Computed values

compound & symmetry & method & result & experimental value \\
\hline
CGe$_2$Ru$_2$Y$_2$ & C2/m & r2SCAN & bare conduction-electron plasma energy E$_p$ 3.14 eV; lowest of the three principal unscreened plasma energies 2.58 eV; lowest plasmon energy ħω_pl 17.00 eV; α$_s$ (opaque sample) 51 %; visible light transmittance of a 10 nm film 29 %; spectral extent of optical hyperbolicity 0.00 eV & - \\
Ag$_5$InSn$_2$ & I4/mmm & r2SCAN & bare conduction-electron plasma energy E$_p$ 7.18 eV; lowest of the three principal unscreened plasma energies 7.08 eV; lowest plasmon energy ħω_pl 10.63 eV; localised surface plasmon Q factor (−ε$_1$/ε$_2$) for 633 nm light 1.1; α$_s$ (opaque sample) 21 %; visible light transmittance of a 10 nm film 21 % & - \\
BaRh$_5$Sb$_2$ & Immm & r2SCAN & bare conduction-electron plasma energy E$_p$ 3.51 eV; lowest of the three principal unscreened plasma energies 3.17 eV; lowest plasmon energy ħω_pl 12.58 eV; localised surface plasmon Q factor (−ε$_1$/ε$_2$) for 633 nm light 0.29; α$_s$ (opaque sample) 39 %; visible light transmittance of a 10 nm film 24 % & - \\
AlAuNiTi & F$\bar{4}$3m & r2SCAN & bare conduction-electron plasma energy E$_p$ 4.50 eV; lowest plasmon energy ħω_pl 14.38 eV; α$_s$ (opaque sample) 48 %; visible light transmittance of a 10 nm film 30 %; mean imaginary dielectric constant ε₂ due to interband transitions at wavelengths of 800 to 2500 nm 26 & - \\
Ag$_5$Cu$_2$Zn$_4$ & C2/m & r2SCAN & bare conduction-electron plasma energy E$_p$ 7.78 eV; lowest of the three principal unscreened plasma energies 7.70 eV; localised surface plasmon Q factor (−ε$_1$/ε$_2$) for 633 nm light 2.2; α$_s$ (opaque sample) 18 %; visible light transmittance of a 10 nm film 36 %; spectral extent of optical hyperbolicity 0.00 eV & - \\
Au2BiSb3 & R-3 & r2SCAN+rVV10 & bare conduction-electron plasma energy E$_p$ 4.67 eV; lowest plasmon energy ħω_pl 14.88 eV; localised surface plasmon Q factor (−ε$_1$/ε$_2$) for 633 nm light 0.19; α$_s$ (opaque sample) 35 %; visible light transmittance of a 10 nm film 14 %; spectral extent of optical hyperbolicity 0.00 eV & - \\
Cl$_7$Cs$_3$In$_2$ & I4/mmm & r2SCAN+rVV10 & bare conduction-electron plasma energy E$_p$ 2.36 eV; lowest of the three principal unscreened plasma energies 0.02 eV; lowest plasmon energy ħω_pl 1.61 eV; interband absorption onset energy 3.91 eV; optical transparency window width ΔE above the plasmon 2.30 eV; α$_s$ (opaque sample) 67 % & - \\
Na & P63/mmc & r2SCAN & bare conduction-electron plasma energy E$_p$ 6.10 eV; lowest plasmon energy ħω_pl 5.98 eV; localised surface plasmon Q factor (−ε$_1$/ε$_2$) for 633 nm light 15; α$_s$ (opaque sample) 4 %; visible light transmittance of a 10 nm film 81 %; spectral extent of optical hyperbolicity 0.00 eV & Na (bcc, Im-3m): plasma energy = 5.71 eV (optical) \\